Computed values

Crystal	Space group	Case	Method	Remark	Result
Zn$_{2}$Mg$_{5}$LiRbTe$_{8}$	Cm, no. 8	-	HSEsol, of the electrons alone, at long wavelengths	-	refractive index 2.039; birefringence 0.393
Cs2HfGe2O6	R-3m	(01-18) surface	r2SCAN+rVV10	-	surface energy 0.9 J/m2
CdI	R3m, no. 160	-	r2SCAN+rVV10	-	formation energy -0.5 eV/atom
Be2B3C2N7	Cm	(010) surface	r2SCAN+rVV10	-	surface energy 3.0 J/m2
MgTeO$_{4}$	Cmmm, no. 65	temperature: 300	Boltzmann equation in the hybrid HSE06	-	mean lattice thermal conductivity in HSE06 at 300 K 28.1 W/(m K); lattice thermal conductivity in its worst direction at 300 K by the Boltzmann equation in HSE06 10.35 W/(m K); ratio of the best direction's lattice thermal conductivity to the worst's at 300 K by the Boltzmann equation in HSE06 4.37; mean width of the phonons, as a share of their frequency, at 300 K by the Boltzmann equation in HSE06 1.20 %; share of the lattice thermal conductivity that is tunnelling between modes at 300 K by the Boltzmann equation in HSE06 0.90 %
Pb2SnAs2	R-3m	-	r2SCAN	-	spin polarisation of the current, negative for the minority spin 0.00 %; lowest plasma frequency of any direction 3.48 eV; highest plasma frequency of any direction 4.52 eV; resistivity times mean free path 29.5 10⁻¹⁶ Ω m²; resistivity times mean free path, along the best axis 23.2 10⁻¹⁶ Ω m²; resistivity times mean free path, along the worst axis 34.2 10⁻¹⁶ Ω m²
CoFe$_{6}$	R-3m, no. 166	-	r2SCAN	-	bulk modulus 187 GPa
Hf$_{2}$YCsO$_{6}$	P-31m, no. 162	-	r2SCAN0	-	calculated least direct gap 7.03 eV; density 5.56 g/cm³; energy above competing phases 113 meV/atom
Pt2TiO4	I41/amd	-	r2SCAN+U	-	formation energy -1.5 eV/atom
Ba2ErTaO6	I4/m	-	r2SCAN+rVV10	4f moments left out	net magnetic moment 0.0 μB/atom
HgCdZn2Te4	I-42m	temperature: 300	Boltzmann equation in PET-MAD, on a structure that the potential relaxed and DFT didn't	-	mean lattice thermal conductivity at 300 K by the Boltzmann equation in a learned potential 2.42 W/(m K); lattice thermal conductivity in its best direction at 300 K by the Boltzmann equation in a learned potential 2.67 W/(m K); lattice thermal conductivity in its worst direction at 300 K by the Boltzmann equation in a learned potential 1.91 W/(m K); ratio of the best direction's lattice thermal conductivity to the worst's at 300 K by the Boltzmann equation in a learned potential 1.39; mean lattice thermal conductivity with one isotope of each element at 300 K by the Boltzmann equation in a learned potential 2.44 W/(m K); mean width of the phonons, as a share of their frequency, at 300 K by the Boltzmann equation in a learned potential 1.95 %
Cu$_{2}$Mg$_{2}$Ca$_{3}$Sb$_{4}$	P-3m1, no. 164	gap: own, wavelength: 589, thickness: 500	r2SCAN with spin-orbit coupling, by independent particles and with the shift to r2SCAN's gap, where absorption reaches 1 per μm	by direct transitions alone, 1.09 eV above the indirect gap	photon energy at which absorption reaches 1 per μm with spin-orbit coupling 1.30 eV
(10-12) GaInPtCa$_{2}$As$_{3}$ surface	P-6m2, no. 187	-	r2SCAN+rVV10	-	surface energy 1.0 J/m2
(OF2)(SF6)	Cc	-	HSE06	-	calculated band gap 6.4 eV
LiCa5BiS2F10	I4mm	-	r2SCAN+rVV10	-	formation energy -3.6 eV/atom
Hf$_{3}$O	R-3c, no. 167	-	r2SCAN	-	resistivity at 300 K of a square wire 8 nm wide in r2SCAN 49.9 μΩ cm
Tc$_{2}$CaGe$_{2}$	Imma, no. 74	-	r2SCAN	-	net magnetic moment 0.0 μB/atom
RuBa$_{3}$H$_{6}$O	P4/mbm, no. 127	-	r2SCAN	-	density 5.55 g/cm³; energy above competing phases 25 meV/atom; cohesive energy 3.68 eV/atom
BiLa$_{2}$O$_{2}$	Ibam, no. 72	temperature: 300, bands: hse06	derived from Boltzmann transport at a constant relaxation time (r2SCAN's bands fitted to HSE06's, with spin-orbit coupling), and from Boltzmann transport with scattering in proportion to the density of states (r2SCAN's bands fitted to HSE06's, with spin-orbit coupling)	-	Seebeck coefficient without doping at 300 K on which both models agree 0.0 μV/K
MgCdS2	I-42d	-	r2SCAN	-	density 3.48 g/cm³; energy above competing phases 16 meV/atom; cohesive energy 3.40 eV/atom
monoclinic KCuFe(PO4)2	P2_1/c	-	r2SCAN+U	-	calculated Kane energy of the transition across the least direct gap 0.02 eV; calculated height of the onset of absorption above the band gap 0.04 eV; birefringence at 589 nm 0.118; refractive index at 589 nm 1.93
Be$_{2}$Pt	I4/mmm, no. 139	-	r2SCAN	-	formation energy -0.5 eV/atom
K2BiNbO6	Fm-3m	(210) surface	r2SCAN	-	ionization energy 5.2 eV
V2SiO4	Pnma	element: V	harmonic phonons in HSE06 (as a correction to r2SCAN's, with PBEsol+U's Born charges)	-	root-mean-square displacement of V along one axis at 0 K by HSE06 0.0396 Å; root-mean-square displacement of V along one axis at 298 K by HSE06 0.065 Å